## atomic N adsorbed on fluorinated bixbyite In2O3(111), with 3.4 bridging F per nm², areal density of adsorbates: 0.56 nm⁻²
r2SCAN+rVV10 results
remark: the gap nearly closes, so it's sensitive to the cell and method; a bond of the surface opens
length of the shortest adsorbate-to-surface N-In bond: 2.35 Å
length of the shortest adsorbate-to-surface N-O bond: 1.24 Å

## Ta(NtBu)(NEt2)3 adsorbed on bare InP(110), coverage 0.51 per nm², intact
r2SCAN+rVV10 results
length of the shortest adsorbate-to-surface N-In bond: 2.39 Å
largest change in Ta-N bond length on adsorption: 0.168 Å
largest change in C-N bond length on adsorption: 0.032 Å
largest change in C-H bond length on adsorption: -0.011 Å